Calculated properties

[r²SCAN] MgAl₂HfN₄ (space group R3̄m, no. 166), neutral point defect V(N), N-rich regime: formation energy = 4.31 eV
[r²SCAN] Al₁₈AsN₁₇ (space group Pmc2₁, no. 26), neutral point defect V(N), N-rich regime: formation energy = 5.15 eV
[r²SCAN] Mn₄AlN₅ (space group R3̄m, no. 166), neutral point defect V(N), N-rich regime: formation energy = 0.67 eV
[r2SCAN+rVV10] Sr₂Mg₂As₂S (space group R3̄m, no. 166), neutral point defect V(S), S-rich regime: formation energy = 5.36 eV
[r²SCAN] Hf₃NiPt₂ (space group Cmcm, no. 63), neutral point defect V(Ni), Ni-rich regime: formation energy = 2.22 eV
[r²SCAN] W₅Al₂B₄ (space group Immm, no. 71), neutral point defect V(Al), Al-rich regime: formation energy = 0.42 eV
[r2SCAN+rVV10] Cd₁₆S₁₅ (space group I4̄3m, no. 217), neutral point defect V(Cd), Cd-rich regime: formation energy = 2.07 eV
[r²SCAN] Bi2HgO2S2 (space group P-4m2), neutral Bi vacancy, Bi-rich: formation energy = 4.20 eV
[r²SCAN] Lu₂YN₃ (space group P3̄m1, no. 164), neutral point defect V(N), N-rich regime: formation energy = 3.12 eV
[r2SCAN+rVV10] Rh3Pt3Sn2Bi4 (space group C2/m), neutral Pt vacancy, Pt-rich: formation energy = 1.06 eV
[r²SCAN] Li3Mg2NbO6 (space group Fddd), neutral Nb vacancy, Nb-rich: formation energy = 16.58 eV
[r2SCAN+rVV10] K₄Hg₂PoSe (space group R3̄m, no. 166), neutral point defect V(Se), Se-rich regime: formation energy = 3.79 eV